formula, system, functional, remark, result
Ag diffusion along the Σ11 (113)[1-10] symmetric tilt grain boundary in fcc Cu, -, RPBE, the same calculation in r2SCAN missed its lab check, segregation energy from its most stable site in bulk Cu (negative if bound) -0.21 eV
Co at the Σ9 (114)[1-10] symmetric tilt boundary in face-centred cubic Ir, "solute in place of Ir, solute density per area 3.19 nm⁻²", LDA + Landauer transport, the same calculation in r2SCAN missed its lab check on pure metals' clean boundaries; a lower structure may exist; the functionals differ widely on the added resistance; what a magnetic solute adds depends strongly on the functional; may not be converged, specific resistance added to the clean boundary's 0.012 fΩ m²; specific resistance 0.551 fΩ m²; mean electron reflection probability 53.3 %; Landauer conductance per area 0.9676 ×10¹⁵ S/m²